amorphous Hf59Si29Y12 oxide by r2SCAN+rVV10 (remark: a learned potential made the glass) → mean Born charge (Hf) 4.79 e, mean Born charge (O) -2.21 e, mean Born charge (Si) 3.48 e, mean Born charge (Y) 3.88 e
glassy Si0.9Al0.1O1.418N0.355 by r2SCAN+rVV10 (remark: a learned potential made the glass) → mean Born charge (Al) 2.75 e, mean Born charge (N) -2.01 e, mean Born charge (O) -1.72 e, mean Born charge (Si) 3.19 e
glassy SiO0.781N0.813 by r2SCAN+rVV10 (remark: a learned potential made the glass) → mean Born charge (N) -2.20 e, mean Born charge (O) -1.84 e, mean Born charge (Si) 3.22 e
glassy 91.3HfO2·6.2SiO2·2.6Ta2O5 by r2SCAN+rVV10 (remark: a learned potential made the glass) → mean Born charge (Hf) 5.02 e, mean Born charge (O) -2.45 e, mean Born charge (Si) 3.70 e, mean Born charge (Ta) 5.60 e
glassy 58.7Al2O3·41.3HfO2 by r2SCAN+rVV10 (remark: a learned potential made the glass) → mean Born charge (Al) 2.87 e, mean Born charge (Hf) 4.59 e, mean Born charge (O) -2.04 e
glassy 35.1Ta2O5·64.9TiO2 by r2SCAN+rVV10 (remark: a learned potential made the glass) → mean Born charge (O) -2.57 e, mean Born charge (Ta) 6.42 e, mean Born charge (Ti) 5.23 e
glassy Si0.75Al0.25O0.805N0.714 by r2SCAN+rVV10 (remark: a learned potential made the glass) → mean Born charge (Al) 2.74 e, mean Born charge (N) -2.23 e, mean Born charge (O) -1.90 e, mean Born charge (Si) 3.23 e
glassy 87.6SiO2·12.4P2O5 by r2SCAN+rVV10 (remark: a learned potential made the glass) → mean Born charge (O) -1.58 e, mean Born charge (P) 3.41 e, mean Born charge (Si) 3.31 e
glassy 47.1In2O3·52.9ZnO by r2SCAN+rVV10 (remark: a learned potential made the glass) → mean Born charge (In) 3.22 e, mean Born charge (O) -2.15 e, mean Born charge (Zn) 2.14 e
amorphous Nb50La27Al23 oxide by r2SCAN+rVV10 (remark: a learned potential made the glass) → mean Born charge (Al) 3.17 e, mean Born charge (La) 4.36 e, mean Born charge (Nb) 5.50 e, mean Born charge (O) -2.34 e
glassy 75HfO2·25La2O3 by r2SCAN+rVV10 (remark: a learned potential made the glass) → mean Born charge (Hf) 4.83 e, mean Born charge (La) 4.20 e, mean Born charge (O) -2.55 e
glassy 46.3ZrO2·28.2TiO2·13La2O3·12.4SrO by r2SCAN+rVV10 (remark: a learned potential made the glass) → mean Born charge (La) 4.27 e, mean Born charge (O) -2.50 e, mean Born charge (Sr) 2.62 e, mean Born charge (Ti) 4.45 e, mean Born charge (Zr) 5.07 e